Relaxed structures from a DFT study of interstitial H near the interface of SiO2 on Si0.75Ge0.25(110) strained to Si

They can include metastable forms and reference structures, such as a clean host or a free molecule. Learned potentials proposed many of the starting structures, and made any amorphous part.

A periodic cell (Ge48H13O146Si256, net moment 1 μB), relaxed in HSE06:
463
Lattice="10.8886 11.5491 0 -10.8886 11.5491 0 -0.1192 0.8476 31.2664" pbc="T T T"
Si 1.51 4.095 0.559
Si -2.923 6.084 0.642
Si -9.387 11.872 0.643
Si 1.498 11.872 0.643
Si 1.51 15.647 0.557
Si -2.92 17.633 0.638
Si 2.862 6.04 0.684
Si 1.468 7.904 0.664
Si -8.158 9.883 0.727
Si 2.729 9.884 0.726
Si -2.953 13.72 0.655
Si 7.936 13.718 0.656
Si 2.861 17.59 0.687
Si 1.467 19.454 0.665
Si -2.826 9.943 0.812
Si 8.065 9.945 0.814
Si -7.986 13.755 0.794
Si 2.9 13.755 0.792
Si -4.181 8.038 0.851
Si 6.714 8.038 0.855
Si -4.26 11.777 0.868
Si 6.628 11.776 0.868
Si -4.202 15.692 0.851
Si 6.686 15.69 0.853
Si 0.003 0.307 2.517
Si -1.39 2.207 2.47
Si 0.018 4.127 2.464
Si -1.394 6.028 2.471
Si 0.001 11.856 2.517
Si -1.39 13.757 2.47
Si 0.018 15.675 2.463
Si -1.394 17.577 2.472
Ge 0.014 7.955 2.578
Si -1.351 9.929 2.621
Ge 0.014 19.505 2.579
Si -1.349 21.48 2.622
Si 4.027 6.05 2.718
Si -6.898 9.908 2.711
Si 3.99 9.907 2.709
Si 4.027 17.598 2.719
Ge -5.495 7.997 2.805
Ge 5.395 7.997 2.805
Si -5.542 11.8 2.796
Si 5.345 11.8 2.796
Si -6.837 13.733 2.802
Si 4.049 13.733 2.801
Ge -5.483 15.678 2.824
Ge 5.405 15.677 2.825
Si 1.284 4.166 4.492
Si -2.686 6.047 4.498
Si -9.653 11.822 4.549
Si 1.235 11.821 4.548
Si -2.728 13.747 4.47
Si 8.161 13.746 4.47
Si 1.284 15.714 4.493
Si -2.684 17.597 4.501
Si 2.667 6.051 4.606
Si 1.299 7.946 4.616
Ge -8.244 9.905 4.648
Ge -2.702 9.908 4.604
Ge 2.644 9.905 4.647
Ge 8.187 9.909 4.605
Si -4.101 11.843 4.623
Si 6.787 11.843 4.622
Si 2.667 17.599 4.607
Si 1.3 19.495 4.617
Si -4.061 7.947 4.678
Si 6.829 7.948 4.679
Ge -8.279 13.753 4.653
Ge 2.609 13.752 4.652
Si -4.027 15.684 4.668
Si 6.862 15.683 4.669
Si -0.037 0.245 6.513
Ge -1.421 2.169 6.481
Ge -0.02 4.153 6.496
Si 4.083 6.047 6.502
Si -1.391 6.092 6.465
Si -0.038 11.793 6.511
Ge -1.422 13.719 6.481
Ge -0.02 15.703 6.499
Si -1.39 17.641 6.47
Si 4.083 17.594 6.503
Si -5.454 7.973 6.573
Si -0.027 7.982 6.551
Si 5.436 7.974 6.572
Si -6.801 9.901 6.568
Si -1.376 9.891 6.582
Si 4.087 9.901 6.566
Si -5.428 11.809 6.563
Si 5.461 11.809 6.562
Ge -6.809 13.76 6.594
Ge 4.078 13.759 6.593
Si -5.418 15.699 6.556
Si 5.471 15.697 6.558
Si -0.026 19.531 6.552
Si -1.374 21.44 6.583
Ge -2.766 6.065 8.42
Ge -2.763 17.615 8.43
Si 1.338 4.11 8.478
Ge 2.719 6.055 8.469
Si -4.141 8.01 8.524
Si 1.339 8.001 8.472
Si 6.75 8.011 8.523
Si -8.146 9.875 8.501
Si -2.744 9.9 8.495
Si 2.742 9.875 8.498
Si 8.148 9.9 8.497
Ge -9.539 11.818 8.471
Si -4.095 11.818 8.489
Ge 1.348 11.818 8.468
Si 6.794 11.817 8.488
Si -2.765 13.742 8.465
Si 8.126 13.74 8.466
Si -8.184 13.773 8.534
Si 2.703 13.773 8.533
Si -4.113 15.655 8.488
Si 1.336 15.659 8.483
Si 6.776 15.652 8.491
Ge 2.719 17.602 8.47
Si 1.341 19.549 8.473
Si -1.396 2.188 10.385
Si -0.01 4.085 10.403
Ge -1.34 6.065 10.391
Si 4.08 6.091 10.423
Si 0.019 8.025 10.423
Si -1.376 9.903 10.407
Ge -5.482 11.816 10.442
Si -0.039 11.824 10.427
Ge 5.406 11.815 10.44
Si -1.399 13.742 10.385
Si -0.008 15.636 10.412
Ge -1.34 17.615 10.408
Si 4.08 17.637 10.425
Si 0.023 19.573 10.425
Si -1.371 21.451 10.41
Si -0.032 23.37 10.434
Si -5.457 7.988 10.477
Si 5.435 7.989 10.475
Si -6.852 9.862 10.468
Si 4.037 9.862 10.463
Si -6.875 13.753 10.466
Si 4.012 13.752 10.464
Ge -5.471 15.677 10.45
Ge 5.418 15.674 10.455
Si 1.321 4.102 12.342
Ge 2.675 6.069 12.342
Si 1.34 11.811 12.342
Si -2.752 13.746 12.31
Si 8.139 13.74 12.309
Ge 2.678 17.616 12.345
Ge -2.748 6.055 12.377
Si -4.141 7.993 12.431
Si 1.307 8.026 12.396
Si 6.751 7.996 12.429
Si -8.178 9.902 12.413
Ge -2.724 9.901 12.382
Si 2.698 9.909 12.398
Ge 8.171 9.902 12.387
Si -9.541 11.805 12.353
Si -4.107 11.84 12.396
Si 6.782 11.835 12.392
Si -8.21 13.737 12.392
Si 2.68 13.737 12.39
Si -4.098 15.649 12.396
Si 6.791 15.641 12.402
Si 1.322 15.651 12.354
Ge -2.741 17.607 12.405
Si 1.312 19.573 12.397
Ge -1.361 2.215 14.239
Ge -1.36 13.768 14.238
Si 0.013 4.152 14.286
Si -1.352 6.065 14.299
Ge 4.103 6.074 14.316
Si -0.023 7.98 14.344
Si -5.464 11.83 14.314
Ge 0.018 11.781 14.333
Si 5.427 11.824 14.311
Si -6.826 13.724 14.294
Si 4.067 13.719 14.29
Si -5.463 15.626 14.299
Si 5.433 15.617 14.313
Si 0.021 15.701 14.306
Si -1.342 17.613 14.336
Ge 4.11 17.609 14.318
Si -0.019 19.532 14.343
Ge 0.028 23.332 14.348
Si -5.46 8.035 14.388
Si 5.407 8.058 14.364
Si -6.848 9.925 14.377
Si -1.4 9.863 14.37
Si 4.021 9.935 14.359
Si -1.396 21.414 14.382
Si 1.465 4.095 16.139
Ge -2.81 6.06 16.184
Si -4.129 11.828 16.244
Si 6.769 11.82 16.238
Si 2.793 13.719 16.248
Si -4.14 15.645 16.219
Si 1.462 15.647 16.167
Si 6.748 15.639 16.245
Ge -2.846 17.632 16.181
Si 2.731 6.029 16.251
Si -2.81 9.909 16.253
Si 2.712 9.927 16.347
Si 8.085 9.896 16.269
Si 1.372 11.85 16.307
Si -9.509 11.86 16.33
Si -8.082 13.73 16.263
Ge -2.685 13.745 16.252
Ge 8.206 13.743 16.256
Si 2.746 17.573 16.255
Ge 1.341 19.515 16.327
Si -4.199 8.021 16.385
Ge 1.311 7.971 16.352
Si 6.643 8.04 16.36
Si -8.165 9.929 16.361
Si -1.366 5.939 18.036
Si 0.193 4.2 18.052
Si 0.173 15.704 18.079
Si -1.212 2.336 18.16
Si 4.041 5.971 18.184
Si -0.227 7.972 18.236
Si -1.472 9.968 18.157
Si -5.427 11.796 18.206
Si -0.007 11.79 18.222
Si 5.465 11.793 18.19
Si 4.132 13.727 18.194
Si -6.729 13.751 18.213
Si -1.217 13.82 18.158
Si -5.387 15.677 18.195
Si 5.458 15.653 18.214
Si 4.047 17.528 18.194
Si -0.145 19.543 18.218
Si -1.441 21.532 18.166
Si -0.017 23.384 18.245
Si -1.902 18.034 18.283
Si -5.606 7.947 18.366
Si 5.231 7.958 18.353
Si -6.888 9.981 18.371
Si 3.986 9.994 18.355
H -2.915 18.918 18.911
O -2.276 5.498 19.343
O -1.861 16.736 19.31
H 3.208 13.72 19.366
H -7.651 13.753 19.386
O -2.245 14.117 19.416
O 8.649 14.301 19.379
O 1.036 4.338 19.476
O 3.129 5.925 19.549
O -4.453 11.719 19.53
O 6.454 11.712 19.503
O -4.342 15.744 19.479
O 0.998 15.927 19.488
O 3.113 17.493 19.544
O -2.338 10.132 19.554
O 8.575 10.127 19.564
O -10.028 11.61 19.619
O 0.855 11.595 19.61
O 6.403 15.648 19.569
O -7.768 10.289 19.742
O 3.125 10.306 19.737
O -4.8 7.683 19.798
O 5.94 7.685 19.832
Si -2.911 4.125 19.921
Si -2.8 15.554 19.909
Si 1.915 5.327 20.415
Si 7.444 10.86 20.447
Si 1.909 16.894 20.423
Si 0.292 7.928 20.511
Si -3.45 10.866 20.459
Si 0.31 19.491 20.506
Si -9.116 10.671 20.572
Si 1.771 10.664 20.567
O 1.042 6.561 20.976
O 1.087 9.261 20.971
O 1.055 18.132 21.003
O 1.077 20.829 20.995
H -1.028 19.5 21.125
H -1.021 7.953 21.181
Si -4.771 8.197 21.325
Si 6.052 8.22 21.342
O -4.215 9.713 21.295
O 6.662 9.713 21.274
O -2.615 4.131 21.482
O -2.809 11.898 21.52
O 8.074 11.901 21.507
O -2.601 15.611 21.483
O 2.479 4.509 21.675
O 2.483 16.055 21.664
O -8.926 11.478 21.947
O 1.946 11.466 21.948
O -6.248 8.236 22.003
O 4.592 8.299 22.043
O -3.898 7.221 22.297
O -3.959 18.78 22.302
O -7.813 13.659 22.6
O 3.071 13.653 22.58
O -5.954 15.523 22.562
O 4.935 15.519 22.564
Si -7.549 15.243 22.741
Si 3.341 15.236 22.731
Si -2.174 4.6 22.939
Si -2.176 16.141 22.928
O -1.709 6.158 23.013
Si -3.2 12.386 23.009
Si 7.691 12.381 23.001
O -4.305 13.553 23.007
O 6.601 13.563 23.006
O -1.752 17.711 22.96
Si -8.82 12.532 23.162
Si 2.06 12.532 23.154
O -0.943 3.712 23.456
Si -2.787 7.273 23.492
O -0.932 15.29 23.476
Si -2.823 18.819 23.476
O 0.689 1.684 23.638
Si -6.434 8.35 23.607
Si 4.429 8.373 23.648
O 0.683 13.242 23.624
Si -4.822 14.961 23.588
Si 6.071 14.964 23.591
O -2.464 8.864 23.667
O -2.493 20.408 23.655
O -3.539 4.384 23.803
O -3.868 11.161 23.786
O 7.006 11.159 23.769
O 9.019 12.817 23.78
O -1.879 12.851 23.782
O -3.541 15.928 23.79
O -7.662 9.306 23.978
O 3.191 9.308 24.036
Si -0.695 2.286 24.182
O 4.098 6.892 24.23
Si -0.691 13.852 24.185
O 4.104 18.432 24.213
O 2.933 4.073 24.27
O -5.054 8.917 24.251
O 5.814 8.933 24.284
O 2.928 15.606 24.261
Si -3.652 9.711 24.415
Si 7.225 9.718 24.415
O -8.22 11.786 24.47
O 2.659 11.801 24.472
H 0.401 20.734 24.824
O 0.801 21.603 24.838
H 0.364 9.236 24.904
O 0.777 10.098 24.892
Si -8.493 10.271 24.975
Si 2.374 10.301 25.015
O -5.554 14.831 25.035
O 5.331 14.824 25.033
O -3.054 18.385 25.04
O -3.055 6.848 25.052
Si 3.888 15.355 25.549
Si -6.995 15.363 25.557
Si 3.603 18.256 25.746
O -0.78 2.536 25.788
Si 3.595 6.709 25.761
O -0.768 14.089 25.793
O 1.992 6.947 25.872
O 2.002 18.514 25.861
O -3.288 9.932 25.971
O 7.608 9.95 25.965
O -0.602 7.157 26.145
O -0.598 18.698 26.133
O -1.821 4.885 26.345
O 4.008 5.246 26.309
Si -2.081 6.478 26.294
O -1.824 16.432 26.343
O 4 16.789 26.296
Si -2.079 18.025 26.286
O -8.004 10.028 26.505
O 2.879 10.068 26.541
H -4.224 12.261 26.481
H 6.657 12.268 26.482
O 3.255 14.247 26.519
O -7.629 14.251 26.521
O -6.519 7.844 26.584
O 4.343 7.859 26.598
Si 0.804 18.593 26.941
Si -1.424 3.444 26.962
Si 0.799 7.043 26.953
Si -4.111 10.897 26.995
Si 6.779 10.905 26.994
Si -1.421 14.995 26.964
O -5.564 10.265 27.202
O 5.332 10.263 27.203
Si -6.806 9.272 27.287
Si 4.075 9.289 27.302
O -2.759 7.04 27.644
O -2.748 14.358 27.649
O 8.137 14.358 27.648
O -2.758 18.591 27.635
O -9.494 12.866 27.817
O 1.391 12.866 27.82
O 0.869 5.787 27.935
O 1.007 8.327 27.895
O 0.886 17.33 27.914
O 1 19.871 27.893
Si -8.227 13.85 27.953
Si 2.661 13.847 27.953
O -0.398 3.597 28.205
O -0.398 15.153 28.209
O -3.389 10.902 28.438
O 7.503 10.911 28.436
O -1.004 12.042 28.575
O 9.889 12.044 28.575
O 2.183 3.65 28.713
O -1.196 9.446 28.736
O 2.185 15.196 28.715
O -1.198 20.997 28.738
Si 0.796 4.47 28.838
O -7.026 8.882 28.845
O -7.126 13.068 28.846
O 3.762 13.064 28.844
Si 0.803 16.024 28.832
O -3.493 4.962 28.948
O 3.865 8.897 28.861
O -3.497 16.515 28.941
Si -3.461 6.558 29.008
Si -10.328 12.132 28.983
Si 0.556 12.133 28.986
Si -3.421 14.919 29.013
Si 7.467 14.916 29.015
Si -3.46 18.111 29.001
O -4.969 7.144 29.095
Si 0.366 9.197 29.075
Si -1.947 10.831 29.106
Si 8.944 10.835 29.106
O -4.943 14.411 29.105
O 5.944 14.41 29.106
O -4.967 18.701 29.091
Si 0.365 20.746 29.073
O 1.127 22.172 29.144
O 1.124 10.626 29.151
Si -6.123 7.99 29.857
Si 4.77 7.995 29.861
Si -6.08 13.637 29.934
Si 4.808 13.634 29.933
O -2.575 6.995 30.305
O -2.571 14.483 30.332
O 8.317 14.476 30.333
O -2.575 18.544 30.3
O 0.556 4.847 30.39
O -10.205 12.88 30.414
O 0.678 12.883 30.416
O 0.564 16.411 30.383
O 0.493 8.523 30.534
O 0.494 20.074 30.533
O 3.784 6.99 30.663
O -2.046 10.921 30.708
O 8.843 10.926 30.709
O 3.78 18.538 30.663
O -5.372 12.477 30.804
O 5.517 12.475 30.804
O -5.375 8.998 30.871
O 5.519 8.999 30.876
H -7.327 10.753 30.859
H 3.561 10.755 30.859
O -6.895 14.614 30.93
O 3.992 14.61 30.929
H -5.297 16.579 31.003
H 5.59 16.577 31.006

A periodic cell (Ge48H13O146Si256, charge -1), relaxed in HSE06:
463
Lattice="10.8886 11.5491 0 -10.8886 11.5491 0 -0.1192 0.8476 31.2664" pbc="T T T"
Si 1.509 15.656 0.541
Si 1.512 4.097 0.559
Si -2.922 6.083 0.637
Si -9.392 11.874 0.644
Si 1.498 11.873 0.643
Si -2.919 17.632 0.63
Si 2.863 6.04 0.693
Si 1.469 7.904 0.673
Si -8.161 9.886 0.728
Si 2.731 9.885 0.729
Si -2.95 13.717 0.654
Si 7.935 13.721 0.651
Si 2.862 17.599 0.679
Si 1.461 19.458 0.671
Si 6.712 8.037 0.848
Si -2.821 9.941 0.816
Si 8.062 9.946 0.818
Si -7.985 13.755 0.789
Si 2.899 13.761 0.78
Si -4.177 8.038 0.853
Si -4.257 11.774 0.869
Si 6.627 11.779 0.871
Si -4.199 15.689 0.851
Si 6.685 15.692 0.851
Si 0.001 0.309 2.519
Si -1.392 2.208 2.469
Si 0.019 4.126 2.463
Si -1.393 6.028 2.469
Si 0.006 11.858 2.52
Si -1.387 13.758 2.468
Si 0.022 15.678 2.455
Si -1.394 17.577 2.465
Ge 0.017 7.955 2.584
Si -1.346 9.931 2.623
Ge 0.012 19.506 2.584
Si -1.351 21.48 2.625
Si 4.031 6.049 2.724
Si -6.897 9.909 2.71
Si 3.993 9.909 2.711
Si 4.027 17.601 2.714
Ge -5.494 7.998 2.804
Ge 5.397 7.997 2.803
Si -5.54 11.801 2.795
Si 5.344 11.806 2.798
Si -6.837 13.734 2.799
Si 4.044 13.738 2.794
Ge -5.48 15.677 2.825
Ge 5.404 15.679 2.824
Si 1.285 4.165 4.494
Si -2.684 6.048 4.497
Si -9.652 11.822 4.55
Si -2.724 13.748 4.47
Si 8.161 13.747 4.473
Si 1.285 15.717 4.489
Si -2.683 17.597 4.496
Si 2.671 6.05 4.611
Si 1.303 7.946 4.621
Ge -8.242 9.906 4.649
Ge -2.699 9.909 4.605
Ge 8.185 9.911 4.607
Si -4.099 11.844 4.621
Si 1.239 11.823 4.55
Si 6.784 11.845 4.628
Si 2.67 17.601 4.604
Si 1.301 19.496 4.618
Si -4.059 7.948 4.677
Si 6.829 7.948 4.678
Ge 2.648 9.906 4.65
Ge -8.276 13.753 4.651
Ge 2.611 13.755 4.652
Si -4.025 15.684 4.671
Si 6.861 15.684 4.669
Si -0.035 0.245 6.515
Ge -1.422 2.169 6.485
Ge -0.019 4.153 6.498
Si 4.085 6.045 6.508
Si -1.388 6.092 6.466
Si -0.035 11.795 6.513
Ge -1.418 13.721 6.481
Ge -0.017 15.705 6.496
Si -1.389 17.643 6.464
Si 4.084 17.596 6.503
Si -5.45 7.974 6.573
Si -0.023 7.982 6.555
Si 5.438 7.974 6.575
Si -6.799 9.903 6.569
Si -1.371 9.891 6.582
Si 4.09 9.902 6.571
Si -5.423 11.81 6.562
Si 5.463 11.811 6.573
Ge -6.806 13.76 6.593
Ge 4.08 13.761 6.594
Si -5.413 15.698 6.563
Si 5.474 15.699 6.56
Si -0.024 19.533 6.552
Si -1.375 21.441 6.584
Ge -2.76 6.066 8.423
Ge -2.759 17.616 8.424
Si 1.338 4.108 8.481
Ge 2.72 6.052 8.476
Si -4.136 8.011 8.524
Si 1.343 8.001 8.477
Si 6.752 8.011 8.527
Si -8.144 9.875 8.501
Si -2.737 9.901 8.495
Si 2.744 9.877 8.503
Si 8.149 9.902 8.499
Ge -9.538 11.818 8.473
Si -4.089 11.819 8.488
Ge 1.35 11.82 8.471
Si 6.794 11.818 8.504
Si -2.757 13.743 8.467
Si 8.129 13.74 8.474
Si -8.182 13.772 8.531
Si 2.705 13.775 8.533
Si -4.109 15.655 8.498
Si 1.34 15.662 8.482
Si 6.779 15.653 8.494
Ge 2.721 17.607 8.473
Si 1.339 19.552 8.473
Si -1.395 2.185 10.397
Si -0.007 4.083 10.409
Ge -1.335 6.064 10.397
Si 4.083 6.088 10.43
Si 0.027 8.024 10.431
Si -1.369 9.902 10.409
Si -10.916 11.82 10.44
Ge -5.477 11.815 10.438
Si -0.031 11.823 10.435
Si -1.39 13.744 10.388
Si -0.001 15.64 10.413
Ge -1.334 17.62 10.396
Si 4.083 17.64 10.429
Si 0.03 19.578 10.43
Si -1.373 21.452 10.412
Si -5.454 7.99 10.474
Si 5.431 7.989 10.478
Si -6.849 9.864 10.468
Si 4.039 9.864 10.469
Ge 5.41 11.818 10.465
Si -6.871 13.753 10.46
Si 4.014 13.754 10.464
Ge -5.466 15.675 10.465
Ge 5.42 15.677 10.455
Si 1.326 4.098 12.348
Si 1.354 11.809 12.35
Si -2.749 13.748 12.309
Si 8.136 13.74 12.324
Ge -2.752 6.054 12.378
Ge 2.686 6.064 12.355
Si -4.143 7.992 12.43
Si 1.321 8.023 12.403
Si 6.748 7.996 12.428
Si -8.168 9.898 12.416
Ge -2.723 9.898 12.379
Si 2.717 9.905 12.416
Ge 8.167 9.902 12.387
Si -9.533 11.802 12.357
Si -4.103 11.84 12.392
Si 6.777 11.837 12.432
Si -8.2 13.736 12.387
Si 2.685 13.741 12.391
Si 6.787 15.64 12.406
Si -4.094 15.652 12.417
Si 1.334 15.664 12.354
Ge -2.743 17.613 12.382
Ge 2.689 17.63 12.353
Si 1.308 19.579 12.407
Ge -1.344 13.79 14.225
Ge -1.36 2.203 14.252
Si 0.008 4.148 14.287
Si -1.353 6.06 14.299
Ge 4.116 6.065 14.333
Si -0.019 7.972 14.342
Si -5.462 11.819 14.307
Ge 0.014 11.787 14.33
Si -6.808 13.725 14.284
Si 4.061 13.726 14.3
Si -5.435 15.627 14.347
Si 5.423 15.628 14.313
Si 0.012 15.736 14.29
Si -1.329 17.66 14.284
Ge 0.016 23.309 14.338
Si -5.465 8.032 14.381
Si 5.44 8.037 14.393
Si -6.858 9.917 14.396
Si -1.39 9.859 14.362
Si 4.047 9.922 14.383
Si 5.434 11.83 14.377
Ge 4.089 17.614 14.352
Si 0.053 19.536 14.395
Si -1.38 21.379 14.355
Si 1.464 4.083 16.134
Ge -2.81 6.058 16.186
Si -2.801 9.908 16.239
Si -4.085 11.849 16.206
Si -8.128 13.687 16.204
Ge -2.652 13.769 16.243
Si 2.729 13.767 16.218
Si 6.749 15.634 16.236
Si 1.433 15.713 16.165
Ge -2.752 17.649 16.192
Si 2.74 6.015 16.267
Si -8.222 9.82 16.346
Si 2.699 9.92 16.344
Si 8.125 9.892 16.255
Si -9.501 11.794 16.298
Si 6.779 11.81 16.328
Si 1.367 11.855 16.302
Ge 8.211 13.738 16.277
Si -4.104 15.672 16.284
Si 2.666 17.685 16.252
Si -4.197 8.022 16.374
Ge 1.31 7.956 16.354
Si 6.709 8.029 16.387
Ge 1.1 19.517 16.586
Si -1.368 5.921 18.041
Si 0.197 4.181 18.054
Si -1.47 9.982 18.147
Si -5.397 11.794 18.134
Si -6.791 13.684 18.129
Si 4.057 13.781 18.148
Si 0.172 15.795 18.109
Si -1.193 2.295 18.176
Si 4.06 5.958 18.204
Si -0.236 7.97 18.233
Si -0.008 11.815 18.223
Si 5.357 11.846 18.238
Si -1.201 13.865 18.166
Si -5.459 15.586 18.225
Si 5.44 15.67 18.186
Si -1.451 17.481 18.162
Si 4.022 17.547 18.163
Si -1.546 21.588 18.248
Si 0.025 23.326 18.23
Si 5.26 7.952 18.34
Si -6.851 9.996 18.296
Si 3.968 9.975 18.347
Si -5.606 7.947 18.351
O -2.544 16.784 19.19
Si -1.152 19.513 19.23
H -7.692 13.669 19.319
H 3.145 13.783 19.33
O -2.269 5.467 19.351
O 8.3 10.665 19.362
O -2.282 14.104 19.391
O 8.666 14.273 19.399
O 1.05 4.35 19.471
O -2.343 10.137 19.542
O -4.463 11.717 19.493
O 6.4 15.619 19.535
O 1.047 15.907 19.513
O 3.132 5.959 19.562
O -9.968 11.59 19.597
O 0.857 11.601 19.609
O -4.614 15.36 19.639
O 3.141 17.503 19.554
O 3.094 10.246 19.733
O -7.598 10.458 19.712
O 6.068 11.88 19.73
O -4.796 7.677 19.786
O 5.993 7.707 19.81
Si -2.922 4.094 19.915
Si -3.025 15.444 19.915
H -2.426 19.469 20.017
Si 1.915 5.345 20.413
Si -3.468 10.87 20.431
Si 1.956 16.881 20.438
Si 0.273 7.933 20.509
Si -8.991 10.679 20.51
Si 7.243 11.064 20.478
Si 1.758 10.656 20.566
O 1.374 20.74 20.782
O 1.033 6.572 20.979
O 1.039 9.277 20.994
Si 0.348 19.511 20.997
O 1.112 18.081 21.091
H -1.046 7.939 21.168
Si -4.764 8.195 21.307
Si 6.083 8.258 21.314
O -4.222 9.716 21.278
O 6.688 9.755 21.256
O -2.676 4.113 21.49
O -2.835 11.904 21.5
O -2.625 15.565 21.456
O 7.936 12.032 21.563
O 2.473 4.526 21.678
O 2.546 16.014 21.655
O -8.929 11.432 21.938
O 1.961 11.471 21.941
O -6.233 8.221 22.007
O 4.617 8.327 22.018
O -3.878 7.225 22.279
O -3.964 18.806 22.294
H -0.295 19.733 22.305
O 3.109 13.637 22.629
O -7.845 13.651 22.555
O -5.972 15.504 22.568
O 4.961 15.53 22.63
Si -7.567 15.23 22.726
Si 3.369 15.224 22.758
Si -2.178 4.588 22.927
Si -2.205 16.115 22.891
O -1.781 17.686 22.916
O -1.696 6.141 22.995
Si -3.205 12.373 22.997
O -4.32 13.531 23.022
Si 7.645 12.401 23.098
Si -8.83 12.512 23.131
Si 2.067 12.526 23.157
O 6.555 13.564 23.212
O -0.95 3.682 23.426
Si -2.766 7.267 23.471
O -0.952 15.28 23.453
Si -2.826 18.807 23.458
O 0.674 1.651 23.618
Si -6.41 8.341 23.609
Si 4.438 8.369 23.622
O 0.686 13.247 23.608
Si -4.839 14.942 23.589
O -2.437 8.856 23.655
Si 6.074 15.012 23.692
O -2.488 20.391 23.672
O -3.513 4.406 23.843
O -3.854 11.142 23.782
O 6.998 11.132 23.817
O -1.876 12.837 23.761
O 9.009 12.794 23.837
O -3.558 15.912 23.774
O -7.627 9.312 23.986
O 3.202 9.305 24.016
Si -0.694 2.272 24.18
O 4.09 6.888 24.202
Si -0.695 13.847 24.163
O 4.105 18.431 24.227
O 2.913 4.037 24.262
O -5.026 8.893 24.252
O 5.815 8.906 24.295
O 2.923 15.614 24.278
Si -3.627 9.695 24.408
Si 7.227 9.685 24.44
O -8.213 11.793 24.45
O 2.632 11.783 24.484
H 0.457 20.71 24.678
H 0.375 9.18 24.841
O 0.821 21.584 24.814
O 0.773 10.048 24.881
O -3.035 6.851 25.037
Si -8.478 10.28 24.963
Si 2.367 10.274 25.002
O -5.566 14.819 25.039
O -3.058 18.359 25.02
O 5.338 14.942 25.138
Si -7.011 15.349 25.547
Si 3.854 15.399 25.591
Si 3.593 6.707 25.736
O -0.752 2.555 25.784
O -0.773 14.085 25.774
Si 3.57 18.291 25.751
O 1.972 18.579 25.835
O 1.992 6.962 25.856
O -3.267 9.917 25.966
O 7.605 9.906 25.995
O -0.597 7.162 26.148
O -0.62 18.694 26.136
O -1.81 4.891 26.346
O 3.99 5.24 26.285
Si -2.075 6.482 26.288
O -1.835 16.421 26.335
O 3.907 16.83 26.347
Si -2.095 18.012 26.275
O 2.871 10.041 26.53
O -8.009 10.06 26.504
H 6.667 12.243 26.473
H -4.17 12.26 26.47
O -7.639 14.246 26.526
O 3.234 14.259 26.534
O 4.349 7.844 26.584
O -6.537 7.872 26.584
Si 0.807 7.042 26.947
Si 0.788 18.606 26.932
Si -1.412 3.45 26.959
Si -4.09 10.892 26.979
Si 6.775 10.884 27.001
Si -1.421 14.987 26.951
O -5.559 10.291 27.165
O 5.321 10.256 27.206
Si -6.806 9.305 27.28
Si 4.072 9.271 27.292
O -2.764 7.04 27.634
O -2.741 14.346 27.648
O 8.146 14.363 27.641
O -2.781 18.578 27.621
O -9.499 12.861 27.824
O 1.384 12.86 27.827
O 0.892 5.773 27.912
O 1.014 8.312 27.908
O 0.91 17.321 27.876
O 0.982 19.864 27.909
Si -8.229 13.842 27.959
Si 2.651 13.843 27.966
O -0.395 3.6 28.21
O -0.395 15.158 28.194
O -3.389 10.877 28.434
O 7.489 10.909 28.448
O -1.008 12.028 28.573
O 9.879 12.042 28.574
O 2.185 3.64 28.725
O -1.193 9.432 28.74
O 2.177 15.187 28.737
O -1.214 20.996 28.746
Si 0.805 4.471 28.835
O -7.009 8.922 28.843
O -7.126 13.058 28.847
O 3.758 13.059 28.849
Si 0.804 16.032 28.819
O -3.513 4.963 28.934
O 3.859 8.878 28.852
O -3.498 16.502 28.937
Si -3.469 6.56 28.998
Si -10.338 12.13 28.988
Si 0.55 12.123 28.991
Si -3.417 14.907 29.01
Si 7.465 14.917 29.004
Si -3.469 18.099 28.995
O -4.972 7.157 29.085
Si 0.369 9.188 29.082
Si -1.948 10.815 29.106
Si 8.933 10.838 29.112
O -4.939 14.397 29.101
O 5.947 14.397 29.095
O -4.977 18.684 29.091
Si 0.348 20.744 29.084
O 1.123 10.618 29.154
O 1.113 22.169 29.151
Si -6.12 8.011 29.849
Si 4.766 7.985 29.858
Si -6.077 13.628 29.933
Si 4.81 13.63 29.931
O -2.581 6.989 30.296
O -2.568 14.475 30.331
O 8.315 14.486 30.326
O -2.58 18.538 30.289
O 0.564 4.864 30.384
O -10.215 12.88 30.417
O 0.665 12.873 30.42
O 0.558 16.437 30.365
O 0.494 8.519 30.543
O 0.478 20.077 30.545
O 3.773 18.562 30.649
O 3.782 6.986 30.669
O -2.048 10.913 30.707
O 8.841 10.936 30.714
O -5.368 12.469 30.804
O 5.517 12.473 30.806
O -5.366 9.006 30.869
O 5.519 8.995 30.865
H -7.334 10.754 30.857
H 3.56 10.751 30.859
O -6.892 14.607 30.927
O 3.999 14.613 30.925
H -5.295 16.573 31.003
H 5.589 16.584 31.003
